Computed values

According to LAK + a Boltzmann-Landauer line model, a polycrystalline hcp Ru interconnect line with a 1 nm nonconducting liner (trench twice as deep as wide, 295 K, diffuse walls, grain length three times the conductor's width) (remark: not checked against measurements; some of the line model's inputs missed their lab checks; the functionals differ widely on the bulk resistivity; the grain boundaries' resistance may not be converged) has a per-length wire resistance in a 12 nm wide trench of 622 Ω/μm.